Computed values

r2SCAN meta-GGA predicts that a free-standing 0.63 nm diameter [001] nanowire of Pt2Si (I4/mmm) (12 atoms per repeat, as Pt8Si4, 300 K, current along the wire) (remark: not checked against measurements) has a G_ball of 2.49 G₀, a ballistic conductance per unit cross-sectional area of 0.620 ×10¹⁵ S/m², a ratio of ballistic conductance per cross-sectional area to that of the bulk of 0.624 and a conductivity ratio σ/σ_bulk assuming equal, constant relaxation times of 0.223.
RPBE on rescaled r2SCAN geometries gives a free-standing [0001] nanowire (d = 0.84 nm) of Ni2Al3 (#164) (20 atoms per unit cell, composition Al12Ni8, T = 300 K, transport along the wire axis) (remark: not checked against measurements) a G_ball of 7.34 G₀, a ballistic conductance per unit cross-sectional area of 0.991 ×10¹⁵ S/m², a ratio of ballistic conductance per cross-sectional area to that of the bulk of 2.21 and a conductivity ratio σ/σ_bulk assuming equal, constant relaxation times of 1.16.